Computed values

According to DFT (PBEsol), the neutral $\mathrm{Ge_{i}}$ defect in Ge$_{2}$BiSb$_{3}$Te$_{8}$ [Pm] (28 atoms/cell) has a largest shift of a host atom of 0.514 Å.
According to revPBE+D3(BJ), InAlS$_{3}$ [Cm] (remark: doubtful) has an electron effective mass of 0.42 m_e.
According to r2SCAN+D3(BJ), a nanosheet of ZrSn$_{2}$S$_{3}$Se$_{3}$ [Cm] (2L) (remark: doubtful) has an electron affinity of 5.51 eV.
At the MACE-MPA-0+D3(BJ) (machine-learned potential) level, ε-indium monoselenide [P-6m2] shows a formation energy of -0.50 eV/atom. In experiments on InSe (phase not stated), the formation enthalpy is -28 kcal/mol (298 K).
According to HSE06@PBE, orpiment (arsenic(III) sulfide) has a calculated smallest direct gap of 2.946 eV. As measured, As2S3 (phase not stated) has a smallest direct gap of 2.9 eV (single crystal, optical absorption and reflectivity).
At the RPBE level, the $\mathrm{O_{P}}$ defect in wurtzite aluminum phosphide (substitution level 1/18) (remark: doubtful) shows a net spin moment of the cell of 0.272 μB and a largest spin moment on one atom of 0.030 μB.
At the DFT (PBE) level, ScZnInO$_{4}$ [R3m] shows an electron effective mass of 0.26 m_e.
According to DFT (PBEsol), BaSrSb6 [P4/mmm] (remark: doubtful) has a density of states within about 0.4 eV of the Fermi level of 0.589 states/eV per atom.
According to DFT (PBEsol), the $\mathrm{Te_{Br}}$ defect in potassium bromide [Pm-3m] (substitution level 1/16) has a calculated widest gap near the Fermi level of 2.994 eV and a calculated gap between filled and empty levels of 0.000 eV. Experimentally, undoped KBr (Fm-3m) has a band gap of 7.6 eV.
At the DFT-LDA level, a neutral In-on-Ga antisite in InGaMgO4 [R3m] (28-atom cell) shows a calculated widest gap near the Fermi level of 1.918 eV and a calculated gap between filled and empty levels of 1.918 eV.
According to r2SCAN meta-GGA, ordered W$_{0.5}$Mo$_{0.5}$ (001) [Imma] (18.0 Å thick film) has a calculated band gap of 0.00 eV.
At the DFT (PBEsol) level, the neutral $\mathrm{H_{i}}$ defect in SrZn$_{2}$Sb$_{2}$ [P-3m1] (30 atoms/cell) shows a largest shift of a host atom of 0.498 Å.
At the optB88-vdW level, ordered ZrSi$_{0.5}$Ge$_{0.5}$ [Pmn2$_{1}$] (remark: doubtful: it includes the strain energy of another functional's geometry) shows a formation energy of -0.77 eV/atom.
According to DFT (PBE), a sheet of Sn2Ge3S7Se3 (remark: doubtful) has an electron affinity of 5.52 eV.
According to PET-OMAD-S (machine-learned potential), ordered W$_{0.5}$Mo$_{0.5}$N [Pmm2] has a shear modulus (Hill average) of 118.8 GPa and a Young's modulus (Hill average) of 319.3 GPa.
According to TPSS, rocksalt sodium iodide (001) (12.8 Å thick film) has a calculated band gap of 4.09 eV. When bulk NaI (Fm-3m) is measured, the band gap is 5.9 eV.